At the optB88-vdW level, rhombohedral Pb<sub>2</sub>Sn<sub>2</sub>MgTe<sub>5</sub> (No. 160) shows a calculated band gap of 0.42 eV. At the DFT-HSE06 level, tetragonal LaAsO<sub>4</sub> (No. 141) (using the LaVO<sub>4</sub> cell parameters) shows a calculated band gap of 6.08 eV. According to MVS, Ag9Pd (P4/m) has a calculated band gap of 0.00 eV. According to PET-OMat-S (machine-learned potential), tetragonal Au<sub>4</sub>Sn<sub>3</sub>Sb (No. 139) has an elastic constant C11 of 109.1 GPa, an elastic constant C12 of 26.07 GPa, an elastic constant C13 of 26.30 GPa, an elastic constant C33 of 109.7 GPa and an elastic constant C44 of -5.56 GPa. At the AM05 level, tetragonal CdLi<sub>2</sub>SiTe<sub>4</sub> (No. 121) shows a volume of 30.4 Å³ per atom. At the r²SCAN+D3(BJ) level, trigonal ordered Ti<sub>0.8</sub>Zr<sub>0.2</sub>Te<sub>2</sub> (No. 164) shows a formation energy of -0.87 eV per atom. According to DFT-r2SCAN, monoclinic ordered Mg<sub>0.25</sub>Hg<sub>0.25</sub>Zn<sub>0.5</sub>Te (No. 5) has an energy relative to the I-42m order of -6.625 meV/atom. At the DFT-PBEsol level, tetragonal BaSrCa<sub>2</sub>Bi<sub>2</sub>O (No. 107) shows a bulk modulus of 41 GPa. At the DFT-PBEsol level, orthorhombic Tl<sub>2</sub>AgSb (No. 38) shows a formation energy of 0.10 eV per atom. According to DFT-HSE06, Mg3HgZnSe5 (R3m) has a calculated smallest direct gap of 1.612 eV. At the DFT-HSE06 level, YSc2SiC (P4/mmm) shows a formation energy of -0.71 eV per atom. According to r²SCAN-L, tetragonal Pt<sub>5</sub>Ni<sub>3</sub> (No. 119) has a net magnetic moment of 0.43 μB per atom. At the SevenNet-l3i5 (machine-learned potential) level, HfZr4C4O (I4/mmm) shows a shear modulus (Hill average) of 123.6 GPa, a Young's modulus (Hill average) of 317.9 GPa, an elastic constant C11 of 400.8 GPa, an elastic constant C12 of 196.9 GPa, an elastic constant C13 of 141.6 GPa and an elastic constant C33 of 469.0 GPa. According to rVV10, monoclinic benzene (C<sub>6</sub>H<sub>6</sub>) has a mean electron effective mass of 1.41 electron masses. At the DFT-PBEsol level, Al7N5P2 (I-4m2) shows a formation energy of -1.03 eV per atom. According to optB88-vdW, monoclinic Sr<sub>3</sub>Cd<sub>4</sub>Si<sub>2</sub> (No. 12) has a density of states within about 0.2 eV of the Fermi level of 0.368 states/eV per atom. At the MACE-MPA-0 (machine-learned potential) level, cubic MnNbCo<sub>4</sub> (No. 216) shows a formation energy of -0.10 eV per atom. At the r²SCAN+D3(BJ) level, monoclinic TaNbMoS<sub>6</sub> (No. 8) shows a formation energy of -1.13 eV per atom. According to DFT-PBEsol, tetragonal Zn<sub>2</sub>HfSe<sub>4</sub> (No. 121) has a formation energy of -0.74 eV per atom. According to r²SCAN+rVV10, TiCl2 (Fmm2) (remark: doubtful) has a hole mass (harmonic mean over directions) of 0.892 m_e. At the PET-OMat-S (machine-learned potential) level, tetragonal Sr<sub>2</sub>FeTaO<sub>6</sub> (No. 123) shows a shear modulus (Hill average) of 91.67 GPa, a Young's modulus (Hill average) of 228.9 GPa, an elastic constant C11 of 322.0 GPa, an elastic constant C12 of 80.84 GPa, an elastic constant C13 of 81.87 GPa and an elastic constant C33 of 243.7 GPa. According to DFT-r2SCAN, rhombohedral Sc<sub>4</sub>RuPd<sub>2</sub>Zn (No. 166) has a formation energy of -0.75 eV per atom. According to r²SCANh, tetragonal YVSe<sub>4</sub> (No. 88) has a calculated band gap of 0.92 eV. At the DFT-PBEsol level, monoclinic ordered Hf<sub>0.75</sub>Zr<sub>0.25</sub>PdGe (No. 8) (+1% strain along the [100] axis, no transverse cell relaxation) shows a density of states within about 0.4 eV of the Fermi level of 0.268 states/eV per atom, an energy relative to the unstrained cell of 1.128 meV/atom and a uniaxial stress, positive in tension of 2.129 GPa.